A (1 0 0) slab of monoclinic Sr$_2$Mg$_2$Bi$_3$ [C2/m] was studied in DFT (r2SCAN), where its adsorption energy of intact N$_2$ (r²SCAN) equals -0.38 eV.

Within DFT (r2SCAN), a (1 2 3) slab of orthorhombic La$_3$Zn$_{11}$ [Immm] is found to have an adsorption energy of intact N$_2$ (r²SCAN) of -0.81 eV.

The (01-11) surface of W2Al [P-3m1] was studied in DFT (r2SCAN), where its adsorption energy of intact N$_2$ (r²SCAN) equals -1.04 eV.

A (0001) slab of rhombohedral YIr$_3$ [R$\bar{3}$m] was studied in DFT (r2SCAN), where its adsorption energy of intact N$_2$ (r²SCAN) equals -1.80 eV.